Computed values

Formula	Symmetry	Case	Method	Remark	Result
Zr5Ti9S28	C2/m	-	HSE06	-	calculated bandgap 1.00 eV
MgSeO$_4$	#63	-	HSE06	-	calculated bandgap 5.34 eV
Na$_2$KB$_3$O$_6$	#15	-	r²SCAN	-	wavenumber of the strongest IR band 1439 1/cm; IR intensity of the strongest mode 1555 km/mol per formula unit; volume-normalized sum of all IR mode intensities 48.82 km/mol per Å³; fraction of the total IR intensity in the strongest line 22 %; maximum zone-center phonon frequency without the nonanalytic correction 1565 1/cm
In$_3$TlBr$_4$	#25	-	optB86b-vdW	-	V/N 32.2 A^3/atom
HF	#36	-	r²SCAN	-	ε(0) 3.3
NbLi$_3$O$_4$	#186	-	r²SCAN	without LO-TO splitting	highest optical phonon frequency at Γ 826 1/cm
2H-BaNiO3	P63/mmc	at: M	r2SCAN+U, harmonic	-	lowest optical phonon frequency at Γ from r2SCAN+U (negative if imaginary) 33 1/cm; highest Γ-point phonon frequency without LO-TO splitting (r2SCAN+U) 647 1/cm; lowest vibrational frequency among modes that double the unit cell (r2SCAN with Hubbard U, negative for an unstable mode) -18 1/cm; frequency of the most unstable phonon mode from r²SCAN+U (negative, or 0 if all modes are stable) -18 1/cm; upper limit of the r²SCAN+U phonon spectrum 668 1/cm; lowest phonon at M (negative if imaginary) by r2SCAN+U -18 cm⁻¹
Ti2WB4	Imm2	-	r²SCAN	-	total magnetic moment per atom 0.00 μ_B/atom